Calculated properties

ZrN (zirconium nitride) (space group P63/mmc), carbon at the nitrogen position (CN), +0.8% biaxial strain in the (0001) plane, 1/18 doping by WC -> density of states within about 0.4 eV of the Fermi energy 0.263 states/eV per atom
Ta2Hf2CN3 (space group P-6m2), molybdenum at the hafnium position (MoHf), 1 in every 8 substituted by r2SCAN -> density of states within about 0.4 eV of the Fermi energy 0.293 states/eV per atom
intermetallic Ag6InSn (space group P4/mmm), neutral indium vacancy defect (VIn), calculated in a cell of 32 atoms by r2SCAN (remark: doubtful) -> density of states within about 0.4 eV of the Fermi energy 0.266 states/eV per atom
bcc chromium, neutral single vacancy (VCr), calculated in a cell of 32 atoms by optB86b-vdW -> density of states within about 0.4 eV of the Fermi energy 0.789 states/eV per atom
intermetallic TiTaMo4 (space group Amm2), niobium at the titanium position (NbTi), 1 in every 6 substituted by r2SCAN -> density of states within about 0.4 eV of the Fermi energy 0.653 states/eV per atom
SnWS2TeSe (space group P3m1) by r2SCAN -> density of states within about 0.4 eV of the Fermi energy 0.186 states/eV per atom
hafnium zirconium niobium nitride Hf2Zr3NbN6 (space group P2/m) by PBEsol -> density of states within about 0.4 eV of the Fermi energy 0.330 states/eV per atom
germanium-I by optB86b-vdW -> density of states within about 0.4 eV of the Fermi energy 0.050 states/eV per atom, arithmetic mean of the Voigt and Reuss shear moduli 41.83 GPa, polycrystalline Young's modulus (Hill) 102.1 GPa, elastic tensor component C11 102.2 GPa, elastic tensor component C12 40.09 GPa, elastic tensor component C44 51.06 GPa; vs lab value: shear modulus = 54.5 GPa (isotropic aggregate from single-crystal elastic data), Young's modulus = 130.3 GPa (298 K, quasi-isotropic), C11 = 124 GPa (diamond, 298 K, ultrasound), C12 = 47.9 GPa (diamond, single crystal), C44 = 68 GPa (single crystal, 298 K, adiabatic)
strontium silver antimonide SrAg4Sb2 (space group R-3m), cadmium at the silver position (CdAg) (14-fold site), 25% Cd doping by WC -> density of states within about 0.4 eV of the Fermi energy 0.251 states/eV per atom
ThGeSe (space group I4/mmm) by r2SCAN (remark: doubtful) -> density of states within about 0.4 eV of the Fermi energy 0.171 states/eV per atom
Sr4NbSnTi2O12 (space group I4/mmm) by PBE (remark: doubtful) -> density of states within about 0.4 eV of the Fermi energy 0.192 states/eV per atom
chromium titanium zirconium nitride CrTi2ZrN4 (space group P1) by r2SCAN -> density of states within about 0.4 eV of the Fermi energy 0.411 states/eV per atom, spin polarization ratio near the Fermi energy -3.57 %, max. atomic spin moment m_s 2.151 μB
Ni12AlGeSi2 (space group I4/mmm) by WC (remark: doubtful) -> density of states within about 0.4 eV of the Fermi energy 0.650 states/eV per atom
Hf2CSn MAX phase (space group P63/mmc), Al substituting for Sn, 1 in 8 by PBEsol -> density of states within about 0.4 eV of the Fermi energy 0.341 states/eV per atom
yttrium scandium indium nitride YScIn2N4 (space group P4/mmm), neutral yttrium on the scandium site (YSc), calculated in a cell of 32 atoms by PBE -> density of states within about 0.4 eV of the Fermi energy 0.018 states/eV per atom
orthorhombic platinum silicide (space group Pnma), tin at the silicon position (SnSi), 1 in every 16 substituted by PBEsol -> density of states within about 0.4 eV of the Fermi energy 0.241 states/eV per atom
niobium vanadium nitride NbVN2 (space group Pmm2) by LDA (remark: doubtful: the average over energy may be far from the value at the Fermi level itself, and can even change the other way) -> density of states within about 0.4 eV of the Fermi energy 0.206 states/eV per atom
titanium aluminum nitride Ti2AlN (space group P63/mmc), neutral titanium vacancy defect (VTi), calculated in a cell of 32 atoms by PBE -> density of states within about 0.4 eV of the Fermi energy 0.443 states/eV per atom
ordered Hf0.5Zr0.5B2 (space group Immm) by PBE -> density of states within about 0.4 eV of the Fermi energy 0.096 states/eV per atom, Drude plasma energy ħω_p averaged over directions 4.451 eV, bulk resistivity × MFP, directional mean 23.39 10⁻¹⁶ Ω m², E_mix (ref. HfB2 and ZrB2, both P6/mmm) -0.568 meV per atom
TiNb2MoN4 (space group P-6m2), Bi substituting for Mo, 1 in 4 by PBE -> density of states within about 0.4 eV of the Fermi energy 0.539 states/eV per atom
ordered Si0.5Ge0.25Sn0.25 (space group P3m1), lead at the tin position (PbSn), 1 in every 9 substituted by PBE -> density of states within about 0.4 eV of the Fermi energy 0.098 states/eV per atom
indium aluminum arsenide InAl5As6 (space group P-3m1) by PBEsol -> density of states within about 0.4 eV of the Fermi energy 0.262 states/eV per atom
InGa3N2As2 (space group Amm2), neutral nitrogen vacancy defect (VN) (next to 4 Ga), calculated in a cell of 32 atoms by PBE (remark: doubtful: the average over energy may be far from the value at the Fermi level itself, and can even change the other way) -> density of states within about 0.4 eV of the Fermi energy 0.184 states/eV per atom
Rh (space group Fm-3m), neutral Rh interstitial, 27-atom cell by r2SCAN -> density of states within about 0.4 eV of the Fermi energy 1.277 states/eV per atom